{"compound": "Ti₁₁SrO₂₀", "space_group": "P-1, no. 2", "method": "r²SCAN+U", "elastic constant (C45) [GPa]": -0.8, "elastic constant (C46) [GPa]": 3.1, "elastic constant (C56) [GPa]": 3.9}
{"compound": "Al₂Cu₄Pd", "space_group": "I4/mmm, no. 139", "method": "r2SCAN meta-GGA", "elastic constant (C11) [GPa]": 172, "elastic constant (C12) [GPa]": 156, "elastic constant (C13) [GPa]": 141, "elastic constant (C33) [GPa]": 198, "elastic constant (C44) [GPa]": 96.9, "elastic constant (C66) [GPa]": 111}
{"compound": "Ba₃Si₄P₆", "space_group": "P2₁/m, no. 11", "method": "r2SCAN meta-GGA", "elastic constant (C44) [GPa]": 25.9, "elastic constant (C55) [GPa]": 51.1, "elastic constant (C66) [GPa]": 26.8, "elastic constant (C15) [GPa]": -1.2, "elastic constant (C25) [GPa]": 0.2, "elastic constant (C35) [GPa]": -0.3}
{"compound": "Zn₃AuSr₂", "space_group": "Fmmm, no. 69", "method": "r2SCAN meta-GGA", "elastic constant (C44) [GPa]": 14.2, "elastic constant (C55) [GPa]": 18.2, "elastic constant (C66) [GPa]": 17.4}
{"compound": "Cu₄Ni₃Sc₂", "space_group": "Fmmm, no. 69", "method": "r2SCAN meta-GGA", "remark": "elastically unstable", "elastic constant (C44) [GPa]": 71.1, "elastic constant (C55) [GPa]": -61.6, "elastic constant (C66) [GPa]": 71.5}
{"compound": "FeYSi₃", "space_group": "I4mm, no. 107", "method": "r2SCAN meta-GGA", "elastic constant (C11) [GPa]": 214, "elastic constant (C12) [GPa]": 77.2, "elastic constant (C13) [GPa]": 85.5, "elastic constant (C33) [GPa]": 233, "elastic constant (C44) [GPa]": 71.7, "elastic constant (C66) [GPa]": 81.8}
{"compound": "RuMn₅", "space_group": "Cmmm, no. 65", "method": "r2SCAN meta-GGA", "elastic constant (C11) [GPa]": 173, "elastic constant (C12) [GPa]": 99.6, "elastic constant (C13) [GPa]": 41.8, "elastic constant (C22) [GPa]": 116, "elastic constant (C23) [GPa]": 101, "elastic constant (C33) [GPa]": 172}
{"compound": "NiCaBa", "space_group": "P2₁/m, no. 11", "method": "r²SCAN+rVV10", "remark": "elastically unstable", "elastic constant (C11) [GPa]": 21.2, "elastic constant (C12) [GPa]": 14.6, "elastic constant (C13) [GPa]": 11.5, "elastic constant (C22) [GPa]": 41.3, "elastic constant (C23) [GPa]": 5.2, "elastic constant (C33) [GPa]": 33.2}
{"compound": "columbite nickel niobate", "method": "r²SCAN+U", "elastic constant (C44) [GPa]": 80.5, "elastic constant (C55) [GPa]": 96.1, "elastic constant (C66) [GPa]": 74.1}
{"compound": "MoPt2-type VPt2", "space_group": "Immm", "method": "r2SCAN meta-GGA", "elastic constant (C44) [GPa]": 163, "elastic constant (C55) [GPa]": 78.1, "elastic constant (C66) [GPa]": 154}
{"compound": "Mn₂CaSbO₄", "space_group": "C2/c, no. 15", "method": "r²SCAN+U", "elastic constant (C44) [GPa]": 16.0, "elastic constant (C55) [GPa]": 57.6, "elastic constant (C66) [GPa]": 70.3, "elastic constant (C15) [GPa]": 13.0, "elastic constant (C25) [GPa]": 7.5, "elastic constant (C35) [GPa]": -3.9}
{"compound": "Sr2SnO4", "space_group": "Pbam", "method": "r2SCAN meta-GGA", "elastic constant (C11) [GPa]": 213, "elastic constant (C12) [GPa]": 91.7, "elastic constant (C13) [GPa]": 54.6, "elastic constant (C22) [GPa]": 166, "elastic constant (C23) [GPa]": 80.1, "elastic constant (C33) [GPa]": 214}
{"compound": "FeNiSb4", "space_group": "P2/m", "method": "r2SCAN meta-GGA", "elastic constant (C11) [GPa]": 158, "elastic constant (C12) [GPa]": 99.0, "elastic constant (C13) [GPa]": 42.5, "elastic constant (C22) [GPa]": 85.8, "elastic constant (C23) [GPa]": 37.6, "elastic constant (C33) [GPa]": 221}
{"compound": "PdTa₃N", "space_group": "Cmcm, no. 63", "method": "r2SCAN meta-GGA", "elastic constant (C44) [GPa]": 33.5, "elastic constant (C55) [GPa]": 87.9, "elastic constant (C66) [GPa]": 128}
{"compound": "AlCrSi", "space_group": "Fdd2, no. 43", "method": "r2SCAN meta-GGA", "elastic constant (C44) [GPa]": 81.2, "elastic constant (C55) [GPa]": 109, "elastic constant (C66) [GPa]": 105}
{"compound": "Ni₃BaAs₂", "space_group": "C2/m, no. 12", "method": "r2SCAN meta-GGA", "elastic constant (C11) [GPa]": 123, "elastic constant (C12) [GPa]": 16.9, "elastic constant (C13) [GPa]": 73.3, "elastic constant (C22) [GPa]": 134, "elastic constant (C23) [GPa]": 70.6, "elastic constant (C33) [GPa]": 102}
{"compound": "La3Cu2Ag4", "space_group": "C2/m", "method": "r2SCAN meta-GGA", "elastic constant (C44) [GPa]": 16.4, "elastic constant (C55) [GPa]": 18.1, "elastic constant (C66) [GPa]": 15.2, "elastic constant (C15) [GPa]": -9.3, "elastic constant (C25) [GPa]": -17.1, "elastic constant (C35) [GPa]": -9.8}
{"compound": "Tl3AsS4", "space_group": "Pnma", "method": "r²SCAN+rVV10", "elastic constant (C11) [GPa]": 34.1, "elastic constant (C12) [GPa]": 17.3, "elastic constant (C13) [GPa]": 15.5, "elastic constant (C22) [GPa]": 32.0, "elastic constant (C23) [GPa]": 17.0, "elastic constant (C33) [GPa]": 38.9}
{"compound": "FeZrTaO6", "space_group": "P42nm", "method": "r²SCAN+U", "elastic constant (C11) [GPa]": 272, "elastic constant (C12) [GPa]": 184, "elastic constant (C13) [GPa]": 154, "elastic constant (C33) [GPa]": 448, "elastic constant (C44) [GPa]": 99.6, "elastic constant (C66) [GPa]": 194}
{"compound": "WTiSi", "space_group": "Pnma, no. 62", "method": "r2SCAN meta-GGA", "elastic constant (C11) [GPa]": 334, "elastic constant (C12) [GPa]": 167, "elastic constant (C13) [GPa]": 114, "elastic constant (C22) [GPa]": 280, "elastic constant (C23) [GPa]": 138, "elastic constant (C33) [GPa]": 431}
{"compound": "Ti5Pd6Al", "space_group": "Immm", "method": "r2SCAN meta-GGA", "elastic constant (C11) [GPa]": 199, "elastic constant (C12) [GPa]": 163, "elastic constant (C13) [GPa]": 123, "elastic constant (C22) [GPa]": 201, "elastic constant (C23) [GPa]": 155, "elastic constant (C33) [GPa]": 209}
{"compound": "Tl₂ZrAs₂O₈", "space_group": "P-3, no. 147", "method": "r2SCAN meta-GGA", "elastic constant (C15) [GPa]": -1.1}
{"compound": "C₂H₉Cl₂NNiO₄", "space_group": "P2₁, no. 4", "method": "r²SCAN+U+rVV10", "elastic constant (C11) [GPa]": 40.8, "elastic constant (C12) [GPa]": 21.9, "elastic constant (C13) [GPa]": 21.9, "elastic constant (C22) [GPa]": 52.9, "elastic constant (C23) [GPa]": 22.2, "elastic constant (C33) [GPa]": 55.7}
{"compound": "BiNi₂Sc₂Sb", "space_group": "Pm, no. 6", "method": "r2SCAN meta-GGA", "elastic constant (C11) [GPa]": 194, "elastic constant (C12) [GPa]": 65.6, "elastic constant (C13) [GPa]": 57.4, "elastic constant (C22) [GPa]": 195, "elastic constant (C23) [GPa]": 57.6, "elastic constant (C33) [GPa]": 202}